bcc Mo Σ5 (210)[001] symmetrical tilt grain boundary with S impurity, substituting on the most open Mo site, one solute atom per 0.89 nm²
functional: r²SCAN
remark: this method missed its lab check
segregation energy from a substitutional site in bulk Mo (negative if bound): -0.79 eV

Ta at the Mo(110)/Ru(0001) coincidence interface, substituting on the most open Mo site, one solute atom per 1.05 nm², matched at 15:16 surface cells, rotated by 24.7°, Ru strained by 3% and 0.9%
functional: r²SCAN
remark: not checked against measurements; an idealized interface, with no sites tried inside the Ru
segregation energy from a substitutional site in bulk Mo (negative if bound): -0.01 eV

Re segregated to the coincidence interface between Mo(001) and TiN(001), one solute atom per 0.79 nm², matched at 8:9 surface cells, rotated by 45°, TiN strained by -0.7% and -0.7%
functional: PBEsol
remark: not checked against measurements; an idealized interface, with no sites tried inside the TiN
segregation energy from a substitutional site in bulk Mo (negative if bound) (most stable site): -0.64 eV

aluminum at the Mo(110)//bcc Ta(110) coincidence interphase boundary, one solute atom per 0.63 nm², matched at 9:8 surface cells, rotated by 19.5°, Ta strained by 1.1% and 1.1%
functional: RPBE
remark: not checked against measurements; an idealized interface, with no sites tried inside the Ta; an atom of the conductor has entered the other material
segregation energy from a substitutional site in bulk Mo (negative if bound) (most stable site): 0.06 eV

Re at the coincidence interface of Mo(110) with Ta-terminated WC-type TaN(0001), one solute atom per 1.05 nm², matched at 15:14 surface cells, rotated by 0.4°, TaN strained by 1.4% and -0.7%
functional: r²SCAN
remark: not checked against measurements; an idealized interface, with no sites tried inside the TaN
segregation energy from a substitutional site in bulk Mo (negative if bound) (most stable site): -0.28 eV

Ag at the Mo(110)/α-Al2O3(0001) coincidence interface with Al-terminated α-Al2O3, substituting on the most open Mo site, one solute atom per 0.77 nm², matched at 11:4 surface cells, rotated by 7.1°, Al2O3 strained by 2.4% and -3.9%
functional: r²SCAN
remark: not checked against measurements; an idealized interface, with no sites tried inside the Al2O3; the cell's two interfaces act on each other across the thin layer
segregation energy from a substitutional site in bulk Mo (negative if bound): -0.71 eV

Cl at the coincidence interface of Mo(110) with N-terminated wurtzite AlN(000-1), substituting for Mo 0.9 Å from the interface plane, one solute atom per 0.84 nm², matched at 6:5 surface cells, rotated by 19.5°, AlN strained by 1.4% and -0.6%
functional: r²SCAN
remark: not checked against measurements; an idealized interface, with no sites tried inside the AlN
segregation energy from a substitutional site in bulk Mo (negative if bound): -2.21 eV

Ni segregant at the coincidence interface between Mo(110) and β-Si3N4(0001), substituting on the most open Mo site, one solute atom per 1.05 nm², matched at 15:2 surface cells, rotated by 19.5°, Si3N4 strained by 3.6% and 1.5%
functional: r²SCAN
remark: not checked against measurements; an idealized interface, with no sites tried inside the Si3N4
segregation energy from a substitutional site in bulk Mo (negative if bound): -0.71 eV

manganese segregated at the Mo(110)∥Si-terminated 3C-SiC(111) coincidence interface, substituting on the most compressed Mo site, one solute atom per 0.84 nm², matched at 6:5 surface cells, rotated by 19.5°, SiC strained by 2.3% and 0.2%
functional: r²SCAN
remark: not checked against measurements; an idealized interface, with no sites tried inside the SiC
segregation energy from a substitutional site in bulk Mo (negative if bound): 0.01 eV